{"compound": "single Zn adatom on a pseudomorphic monolayer Zn film on Cu(100)", "method": "transition-state theory on r2SCAN+rVV10", "remark": "not checked against measurements; the added element's arrangement is assumed", "rate per path of hopping in the easiest direction (25 °C) [s⁻¹]": 2.1e+08, "rate per path of hopping in the easiest direction (100 °C) [s⁻¹]": 1.5e+09, "rate per path of hopping in the easiest direction (250 °C) [s⁻¹]": 1.4e+10, "rate per path of hopping in the easiest direction (400 °C) [s⁻¹]": 5e+10}